Simulation summary

1. Ca2RhN2 in I4/mmm, neutral Ca vacancy, 25-atom cell: PBEsol+DMFT largest long-lived d-shell local moment in the paramagnetic state 0.251 Bohr magnetons, max. d-shell μ_inst 1.272 Bohr magnetons
2. Ca₄MnCoTa₂O₁₂ in P1̄: PBEsol+DMFT largest long-lived d-shell local moment in the paramagnetic state 2.980 Bohr magnetons, max. d-shell μ_inst 3.149 Bohr magnetons
3. antiperovskite MgCo₃C in Pm3̄m: PBEsol+DMFT largest long-lived d-shell local moment in the paramagnetic state 0.378 Bohr magnetons, max. d-shell μ_inst 1.436 Bohr magnetons
4. CoNb₂Se₆ in C2/m: PBEsol+DMFT largest long-lived d-shell local moment in the paramagnetic state 0.851 Bohr magnetons, max. d-shell μ_inst 1.684 Bohr magnetons, QP mass enhancement 2.325
5. Ta₃Mo in C2/m: PBEsol+DMFT largest long-lived d-shell local moment in the paramagnetic state 0.037 Bohr magnetons, max. d-shell μ_inst 1.722 Bohr magnetons, QP mass enhancement 1.020
6. Mg2Sc3MnS8 in R-3m, Bi substituting for Mg, 1 in 4: PBEsol+DMFT largest long-lived d-shell local moment in the paramagnetic state 4.505 Bohr magnetons, max. d-shell μ_inst 4.551 Bohr magnetons
7. Fe4TeSe3S4 in Cm: PBEsol+DMFT largest long-lived d-shell local moment in the paramagnetic state 0.096 Bohr magnetons, max. d-shell μ_inst 1.552 Bohr magnetons
8. Ca₆CoNiMn₂O₁₂ in R32: PBEsol+DMFT (remark: not the ground state) largest long-lived d-shell local moment in the paramagnetic state 2.927 Bohr magnetons, max. d-shell μ_inst 3.119 Bohr magnetons